DFT results

1. BiSO3F [P21/m], (010) surface, 3.5 Å film: r2SCAN calculated smallest direct gap 2.392 eV
2. Zr4GaSnC2 [#187], neutral Sn_{Ga}, 32-atom simulation cell: HSE06 density of states within about 0.4 eV of the Fermi energy 0.267 states/eV per atom
3. HgZn4S2Te3 [#160], neutral V_{S} (site 2 of 2), 40-atom simulation cell: HISS calculated largest eigenvalue gap in the neighborhood of the Fermi level 0.948 eV, calculated energy gap between occupied and unoccupied states 0.948 eV
4. AgBSe2 [#122]: HSE06 (remark: doubtful) harmonic mean of the directional hole effective masses 0.370 m_e
5. YMoN3 [#40], (010)-oriented surface, 14.4 Å thick layer: PET-OMat-S (machine-learned potential) specific surface energy 0.90 J/m2
6. Y3PdZn2 [#123], (110)-oriented surface, 7.5 Å thick layer: PBEsol specific surface energy 1.22 J/m2
7. NbWSe3Te [#156], neutral V_{Te} (site 2 of 2), 48-atom simulation cell: mTASK (remark: doubtful: the cells may differ in a second way, such as a distortion that only some of them made, so their differences needn't come from the stated change) density of states within about 0.4 eV of the Fermi energy 0.372 states/eV per atom
8. Cd6SSe4Te [#5], (100)-oriented surface, 6.5 Å thick layer: HSE06 specific surface energy 0.33 J/m2
9. Si3C [#63], (001)-oriented surface, 8.3 Å thick layer: PBEsol work function 4.80 eV
10. LaCo3CuC [#191]: PBEsol density of states within about 0.4 eV of the Fermi energy 0.885 states/eV per atom
11. SrCa2Ga2 [#139]: HSE06 density of states within about 0.4 eV of the Fermi energy 0.629 states/eV per atom
12. TaMn2B4 [#71], (010)-oriented surface, 6.2 Å thick layer: HSE06 (remark: doubtful) work function 4.87 eV